Ge (No. 227), arsenic replacing germanium at the intrinsic stacking fault on the (111) plane, q = +1 by r²SCAN (VASP) → Bader charge of As at the site nearest the fault plane -0.4 e, distance from As on the site closest to the fault plane to its nearest Ge neighbor 2.506 angstrom, off-center displacement of As at the site closest to the fault plane 0.00 angstrom, net atomic charge of As from Bader analysis, far from the fault -0.4 e, shortest As–Ge bond length far from the fault 2.506 angstrom, off-site shift Δr(As) at a site remote from the fault 0.00 angstrom
4H-CSi, arsenic-on-silicon substitution next to a boron-on-carbon substitution, 4H polytype, charge 0, on the C site with 4 Si at 1.89 Å and the Si site with 4 C at 1.89 to 1.90 Å, atom: As with 1 B at 1.93 Å and 3 C at 1.94 to 1.95 Å, part of the defect by r²SCAN → ground-state partial charge on arsenic from Bader analysis 0.75 e
bare GaAs(110) surface, surface As atom (bonded to 3 Ga, and to Mo of the adsorbate; 0.3 Å below the adsorbate-free surface's top heavy atom) beside intact adsorbed MoO2Cl2, adsorption density 0.74 nm⁻² by r²SCAN on r²SCAN+rVV10 geometries → Bader effective charge of arsenic in the ground state -0.67 e, atoms-in-molecules (AIM) charge on As with the core vacancy present and its charge counted -0.75 e
ZnO (P63mc), As on O's site at the I2 stacking fault on (0001), charge -1 by r²SCAN → Bader charge of As at the site nearest the fault plane -0.89 e, nearest-neighbour distance of As at the site closest to the fault plane 2.28 angstrom, net atomic charge of As from Bader analysis, far from the fault -0.92 e, d_NN(As) far from the fault 2.281 angstrom
GaP (F-43m), As on Ga's site at the coherent twin boundary on (111), a rotation twin, charge 0 by r²SCAN (VASP) → Bader charge of As at the site nearest the fault plane 0.4 e, distance from As on the site closest to the fault plane to its nearest P neighbor 2.502 angstrom, off-center displacement of As at the site closest to the fault plane 0.00 angstrom, net atomic charge of As from Bader analysis, far from the fault 0.4 e, shortest As–P bond length far from the fault 2.506 angstrom, off-site shift Δr(As) at a site remote from the fault 0.01 angstrom
InN (No. 186), As solute atom at an In lattice site near the I1 SF on (0001), q = 0 by r²SCAN (remark: the charge may not stay on the guest) → Bader charge of As at the site nearest the fault plane 2.12 e, nearest-neighbour distance of As at the site closest to the fault plane 1.856 angstrom, net atomic charge of As from Bader analysis, far from the fault 2.12 e, d_NN(As) far from the fault 1.856 angstrom, ΔV_rel at a site remote from the fault plane -3.9 Å³
Cu (No. 225), substitutional As on the Cu site at the (111) extrinsic stacking fault by r²SCAN → Bader charge of As at the site nearest the fault plane -0.38 e, nearest-neighbour distance of As at the site closest to the fault plane 2.56 angstrom, net atomic charge of As from Bader analysis, far from the fault -0.38 e, d_NN(As) far from the fault 2.561 angstrom, ΔV_rel at a site remote from the fault plane 5.1 Å³
AlP (No. 216), arsenic replacing phosphorus at the intrinsic stacking fault on the (111) plane, q = 0 by r²SCAN (VASP) → Bader charge of As at the site nearest the fault plane -2.0 e, distance from As on the site closest to the fault plane to its nearest Al neighbor 2.432 angstrom, off-center displacement of As at the site closest to the fault plane 0.00 angstrom, net atomic charge of As from Bader analysis, far from the fault -2.0 e, shortest As–Al bond length far from the fault 2.431 angstrom, off-site shift Δr(As) at a site remote from the fault 0.00 angstrom
adsorbate-free Rh(111), As atom (bonded to 3 H, and to Rh of the surface) of intact adsorbed AsH3, adsorption density 1.01 nm⁻² by r²SCAN on r²SCAN+rVV10 geometries (remark: at best metastable, as a reacted form is lower) → Bader effective charge of arsenic in the ground state 0.88 e, atoms-in-molecules (AIM) charge on As with the core vacancy present and its charge counted 0.52 e, extra electrons in the adsorbate's Bader volumes with the core hole relative to the ground state (overestimate of charge transfer) 0.76
baddeleyite (O₂Zr), arsenic-on-oxygen substitution, charge +1, on the O site with 3 Zr at 2.05 to 2.16 Å, atom: As with 2 O at 1.97 to 2.48 Å and 4 Zr at 2.54 to 2.79 Å, part of the defect by r²SCAN → ground-state partial charge on arsenic from Bader analysis -0.29 e
CuAu-I ordered In₀.₅Ga₀.₅As (No. 115), zinc-on-gallium substitution, alternating In and Ga (001) planes (real alloy largely random), charge state -1 by r²SCAN → average net Bader charge of 4 arsenic atoms at a distance of 2.5 Å from the defect centre -0.70 e, average net Bader charge of 6 indium atoms at a distance of 4.1 Å from the defect centre 0.70 e, average net Bader charge of 3 gallium atoms at a distance of 4.1 Å from the defect centre 0.68 e, Bader atomic charge at a single Ga site (distance to defect centre: 4.2 Å) 0.68 e, Bader atomic charge at a single In site (distance to defect centre: 4.2 Å) 0.70 e
adsorbate-free Mo(110), As atom (bonded to 3 H, and to Mo of the surface) of intact adsorbed AsH3, adsorption density 0.89 nm⁻² by r²SCAN on r²SCAN+rVV10 geometries (remark: at best metastable, as a reacted form is lower) → Bader effective charge of arsenic in the ground state 0.63 e, atoms-in-molecules (AIM) charge on As with the core vacancy present and its charge counted 0.34 e, extra electrons in the adsorbate's Bader volumes with the core hole relative to the ground state (overestimate of charge transfer) 0.74
bare NiSi(010), in the setting Pnma, whose b is the shortest axis, As atom (in AsH; bonded to H, and to Si and 2 Ni of the surface) of reacted AsH3 (split into AsH (on Ni and Si) and 2 × H (on Si)), coverage 0.89 per nm² by r²SCAN on r²SCAN+rVV10 geometries (remark: the thin slab distorts; the surface is metastable, as it has a lower form; other products may be lower) → Bader effective charge of arsenic in the ground state -0.07 e, atoms-in-molecules (AIM) charge on As with the core vacancy present and its charge counted -0.35 e, extra electrons in the adsorbate's Bader volumes with the core hole relative to the ground state (overestimate of charge transfer) 1.09
gaseous trimethylarsine (AsMe3), As atom (bonded to 3 C), free molecule by r²SCAN on r²SCAN+rVV10 geometries → Bader effective charge of arsenic in the ground state 0.82 e, atoms-in-molecules (AIM) charge on As with the core vacancy present and its charge counted 0.64 e
bare TiN(100) surface, As atom (bonded to 3 H, and to Ti of the surface) of intact adsorbed AsH3, adsorption density 0.86 nm⁻² by r²SCAN on r²SCAN+rVV10 geometries → Bader effective charge of arsenic in the ground state 0.68 e, atoms-in-molecules (AIM) charge on As with the core vacancy present and its charge counted 0.34 e, extra electrons in the adsorbate's Bader volumes with the core hole relative to the ground state (overestimate of charge transfer) 0.83
Ir (Fm-3m), As on Ir's site at the coherent twin boundary on (111) by r²SCAN → Bader charge of As at the site nearest the fault plane 0.34 e, nearest-neighbour distance of As at the site closest to the fault plane 2.734 angstrom, net atomic charge of As from Bader analysis, far from the fault 0.35 e, d_NN(As) far from the fault 2.726 angstrom, ΔV_rel at a site remote from the fault plane 1.3 Å³
monoclinic HfO₂ (No. 14), arsenic-on-oxygen substitution, charge -1, on the O site with 3 Hf at 2.04 to 2.14 Å, atom: As with 5 Hf at 2.43 to 3.07 Å and 8 O at 2.73 to 3.07 Å, part of the defect by r²SCAN → ground-state partial charge on arsenic from Bader analysis -1.24 e
InP (No. 216), As_P at the (110) APB, after shear displacement parallel to the boundary plane, starting from the ideal structure, defect charge q = 0 by r²SCAN → Bader charge of As at the site nearest the fault plane -0.53 e, nearest-neighbour distance of As at the site closest to the fault plane 2.332 angstrom, net atomic charge of As from Bader analysis, far from the fault -0.86 e, d_NN(As) far from the fault 2.614 angstrom, ΔV_rel at a site remote from the fault plane 4.9 Å³
gaseous arsine (AsH3), As atom (bonded to 3 H), free molecule by r²SCAN on r²SCAN+rVV10 geometries → Bader effective charge of arsenic in the ground state 0.70 e, atoms-in-molecules (AIM) charge on As with the core vacancy present and its charge counted 0.64 e
bare cubic TaN(100), distorted, As atom (in AsH2; bonded to 2 H, and to 2 Ta of the surface) of reacted AsH3 (split into AsH2 (on Ta) and H (on Ta)), coverage 0.65 per nm² by r²SCAN on r²SCAN+rVV10 geometries (remark: the thin slab distorts; the surface is metastable, as it has a lower form; other products may be lower) → Bader effective charge of arsenic in the ground state 0.03 e, atoms-in-molecules (AIM) charge on As with the core vacancy present and its charge counted -0.04 e, extra electrons in the adsorbate's Bader volumes with the core hole relative to the ground state (overestimate of charge transfer) 0.64
TeZn (No. 216), As substituting for Te at the (111) coherent twin boundary, rotational twin, charge state -1 by r²SCAN → Bader charge of As at the site nearest the fault plane -0.78 e, nearest-neighbour distance of As at the site closest to the fault plane 2.4 angstrom, net atomic charge of As from Bader analysis, far from the fault -0.78 e, d_NN(As) far from the fault 2.398 angstrom
GaN (No. 186), As solute atom at an N lattice site near the I1 SF on (0001), q = 0 by r²SCAN → Bader charge of As at the site nearest the fault plane -1.01 e, nearest-neighbour distance of As at the site closest to the fault plane 2.251 angstrom, net atomic charge of As from Bader analysis, far from the fault -1.02 e, d_NN(As) far from the fault 2.251 angstrom, ΔV_rel at a site remote from the fault plane 17.3 Å³
Ru (P63/mmc), As on Ru's site at the top of the slip by 1/3[1-100] on (0001) by r²SCAN → Bader charge of As at the site nearest the fault plane -0.19 e, nearest-neighbour distance of As at the site closest to the fault plane 2.621 angstrom, net atomic charge of As from Bader analysis, far from the fault -0.16 e, d_NN(As) far from the fault 2.661 angstrom, ΔV_rel at a site remote from the fault plane 1.2 Å³
Au (No. 225), As_Au at the unstable stacking fault along the 1/6[112̄] slip path on (111) by r²SCAN → Bader charge of As at the site nearest the fault plane 0.22 e, nearest-neighbour distance of As at the site closest to the fault plane 2.748 angstrom, net atomic charge of As from Bader analysis, far from the fault 0.22 e, d_NN(As) far from the fault 2.921 angstrom, ΔV_rel at a site remote from the fault plane 1.8 Å³